Computed values

Q: What does DFT-HSE06 give for Ag2SrGeS4 [I222]?
A: The computed smallest direct gap is 1.80 eV, the computed band-gap energy (incl. SOC) is 1.40 eV, the ρ is 4.58 g/cc and the signed distance to the hull of all other phases (positive above) is -19 meV per atom.
Experiment gives Ag2SrGeS4 (tetragonal) a band gap of 1.73 eV. Experiment gives Ag2SrGeS4 (tetragonal, I-42m) a density of 4.688 g/cm³ (calculated from X-ray cell).